Computed values

## amorphous ternary oxide containing indium and zinc in a mole ratio of 1 to 1, In atom (bonded to 5 O; 2.99 Å from the defect) at an O vacancy with one H 2.2 Å away (charge -1; as H on metal; the missing O was bonded to 2 In and 1 Zn; the metals nearest to the vacant site are Zn at 1.7 Å, In at 1.7 Å, In at 1.9 Å, Zn at 3.1 Å and Zn at 3.5 Å)
HSE06 on r²SCAN geometries results
remark: such values missed their lab check, which had only other elements; a learned potential made the glass; it may ionize in a larger cell; metals trap two of the electrons, and in HSE06 such forms are almost never as stable as charge +1
¹¹⁵In C_Q: 147 MHz

## amorphous multicomponent oxide with In, Ga and Zn cations in a mole ratio of 2:3:1, In atom (with a share of the trapped electrons; neighbours O at 2.13, 2.14, 2.17 and 2.19 Å; nearest metal In at 2.72 Å; 1.77 Å from the defect) at an O vacancy (charge 0; the missing O was bonded to 3 In; nearest metals In at 1.8 Å, In at 2.0 Å, In at 2.5 Å, Zn at 3.4 Å and Ga at 3.5 Å)
HSE06 on r²SCAN geometries results
remark: such values missed their lab check, which had only other elements; a learned potential made the glass
¹¹⁵In C_Q: 284 MHz
EFG asymmetry parameter η: 0.20

## amorphous ternary oxide containing indium and gallium in a mole ratio of 3 to 1, In atom (bonded to 5 O at 2.07 to 2.26 Å) (the lower in coupling of 2 such), pristine, quenched model 8
r²SCAN with semicore states results
remark: such values missed their lab check, which had only other elements; a learned potential made the glass
¹¹⁵In C_Q: -219 MHz

## amorphous ternary oxide containing indium and zinc in a mole ratio of 1 to 2, In atom (neighbours O at 2.14, 2.16, 2.20, 2.23 and 2.25 Å; H at 1.90 Å; nearest metal Zn at 3.00 Å; 1.9 Å from the defect) at an O vacancy holding one H (charge +1; as H on metal; the missing O was bonded to 2 In and 2 Zn; nearest metals Zn at 1.9 Å, In at 2.0 Å, Zn at 2.3 Å, In at 2.4 Å and Zn at 3.3 Å)
LAK on r²SCAN geometries results
remark: such values missed their lab check, which had only other elements; a learned potential made the glass
¹¹⁵In C_Q: -69 MHz
EFG asymmetry parameter η: 0.64

## amorphous multicomponent oxide with In, Ga and Zn cations in a mole ratio of 1:4:1, In atom (bonded to 5 O at 2.11 to 2.22 Å), pristine, quenched model 7
LAK on r²SCAN geometries results
remark: such values missed their lab check, which had only other elements; a learned potential made the glass
¹¹⁵In C_Q: 259 MHz

## amorphous multicomponent oxide with In, Ga and Zn cations in a mole ratio of 3:2:1, In atom (bonded to 6 O; 3.84 Å from the defect) at an O vacancy holding one H (charge -1; as H on metal; the missing O was bonded to 2 In and 1 Ga; nearest metals Ga at 1.7 Å, In at 1.8 Å, In at 2.2 Å, Ga at 3.1 Å and Ga at 3.4 Å)
HSE06 on r²SCAN geometries results
remark: such values missed their lab check, which had only other elements; a learned potential made the glass; it may ionize in a larger cell; metals trap two of the electrons, and in HSE06 such forms are almost never as stable as charge +1
¹¹⁵In C_Q: -138 MHz

## amorphous multicomponent oxide with In, Ga and Zn cations in a mole ratio of 3:1:1, In atom (bonded to 4 O and 1 H; to 4 O without the defect; 1.76 Å from the defect) at interstitial H (charge -1; as H on metal; nearest metals Zn at 1.7 Å, In at 1.8 Å, Zn at 2.8 Å, Ga at 3.1 Å and In at 3.2 Å)
HSE06 on r²SCAN geometries results
remark: such values missed their lab check, which had only other elements; a learned potential made the glass; usually not the lowest form at this charge
¹¹⁵In C_Q: -395 MHz

## amorphous ternary oxide containing indium and gallium in a mole ratio of 2 to 1, In atom (bonded to 6 O; 3.77 Å from the defect) at an O vacancy (charge +2; the missing O was bonded to 2 In and 1 Ga; nearest metals Ga at 1.9 Å, In at 2.5 Å, In at 2.8 Å, In at 3.2 Å and In at 3.6 Å)
LAK on r²SCAN geometries results
remark: such values missed their lab check, which had only other elements; a learned potential made the glass; includes a lasting rearrangement of the glass
¹¹⁵In C_Q: -323 MHz

## amorphous InGaZnO4 cooled from the melt at 270 K/ps, In atom (bonded to 6 O; 3.73 Å from the defect) at an O vacancy holding one H (charge -1; as H on metal; the missing O was bonded to 1 In, 1 Ga and 2 Zn; nearest metals Ga at 1.7 Å, Zn at 1.9 Å, In at 2.1 Å, Zn at 2.2 Å and Zn at 3.4 Å)
r²SCAN results
remark: such values missed their lab check, which had only other elements; a learned potential made the glass; metals trap two of the electrons, and in HSE06 such forms are almost never as stable as charge +1
¹¹⁵In C_Q: -121 MHz
EFG asymmetry parameter η: 0.86

## amorphous ternary oxide containing indium and zinc in a mole ratio of 5 to 1, In atom (with a share of the trapped electrons; neighbours O at 2.16, 2.26, 2.26 and 2.37 Å; H at 2.21 Å; nearest metal In at 2.77 Å; 1.86 Å from the defect) at an O vacancy holding one H (charge -1; as H on metal; the missing O was bonded to 4 In; nearest metals In at 1.9 Å, In at 2.0 Å, In at 2.3 Å, In at 2.9 Å and Zn at 3.7 Å)
LAK on r²SCAN geometries results
remark: such values missed their lab check, which had only other elements; a learned potential made the glass; it may ionize in a larger cell; metals trap two of the electrons, and in HSE06 such forms are almost never as stable as charge +1
¹¹⁵In C_Q: -307 MHz
EFG asymmetry parameter η: 0.29

## amorphous multicomponent oxide with In, Ga and Zn cations in a mole ratio of 10:1:1, In atom (bonded to 6 O; 3.72 Å from the defect) at an O vacancy (charge +2; the missing O was bonded to 4 In; nearest metals In at 2.3 Å, In at 2.5 Å, In at 2.5 Å, In at 3.1 Å and In at 3.6 Å)
HSE06 on r²SCAN geometries results
remark: such values missed their lab check, which had only other elements; a learned potential made the glass; the sign means little, as η is near 1
¹¹⁵In C_Q: 307 MHz

## amorphous multicomponent oxide with In, Ga and Zn cations in a mole ratio of 2:1:2, In atom (bonded to 5 O and 1 H; to 6 O without the defect; 2.04 Å from the defect) at an O vacancy holding one H (charge -1; as H on metal; the missing O was bonded to 3 In and 1 Zn; nearest metals In at 1.8 Å, In at 2.2 Å, Zn at 2.2 Å, In at 2.3 Å and Zn at 3.7 Å)
r²SCAN results
remark: such values missed their lab check, which had only other elements; a learned potential made the glass; it may ionize in a larger cell; metals trap two of the electrons, and in HSE06 such forms are almost never as stable as charge +1
¹¹⁵In C_Q: 103 MHz
EFG asymmetry parameter η: 0.60

## amorphous multicomponent oxide with In, Ga and Zn cations in a mole ratio of 2:1:3, In atom (bonded to 5 O; to 6 O without the defect; 2.63 Å from the defect) at an O vacancy holding one H (charge +1; as H on metal; the missing O was bonded to 3 In; nearest metals In at 2.1 Å, In at 2.2 Å, In at 2.6 Å, Ga at 2.7 Å and Ga at 3.2 Å)
LAK on r²SCAN geometries results
remark: such values missed their lab check, which had only other elements; a learned potential made the glass
¹¹⁵In C_Q: 265 MHz

## amorphous ternary oxide containing indium and zinc in a mole ratio of 2 to 1, In atom (bonded to 6 O; 2.94 Å from the defect) at two interstitial H from a split H2 (charge 0; as one H on metal and a hydroxyl; the metals nearest to either H are Zn at 1.7 Å, In at 2.1 Å, In at 2.6 Å, In at 2.8 Å and In at 2.9 Å)
r²SCAN results
remark: such values missed their lab check, which had only other elements; a learned potential made the glass
¹¹⁵In C_Q: -316 MHz
EFG asymmetry parameter η: 0.56

## amorphous multicomponent oxide with In, Ga and Zn cations in a mole ratio of 5:1:6, In atom (bonded to 5 O; to 6 O without the defect; 3.40 Å from the defect) at interstitial H (charge -1; as a hydroxyl; nearest metals Zn at 2.6 Å, In at 2.7 Å, Ga at 2.8 Å, In at 2.9 Å and In at 2.9 Å)
r²SCAN results
remark: such values missed their lab check, which had only other elements; a learned potential made the glass; it may ionize in a larger cell; metals trap two of the electrons, and in HSE06 such forms are almost never as stable as charge +1
¹¹⁵In C_Q: 231 MHz
EFG asymmetry parameter η: 0.62

## amorphous ternary oxide containing indium and gallium in a mole ratio of 1 to 2, In atom (bonded to 5 O; to 6 O without the defect; 2.30 Å from the defect) at an O vacancy (charge +2; the missing O was bonded to 2 In and 1 Ga; nearest metals In at 2.2 Å, In at 2.3 Å, Ga at 2.8 Å, Ga at 3.3 Å and Ga at 3.5 Å)
r²SCAN results
remark: such values missed their lab check, which had only other elements; a learned potential made the glass; includes a lasting rearrangement of the glass
¹¹⁵In C_Q: 252 MHz
EFG asymmetry parameter η: 0.81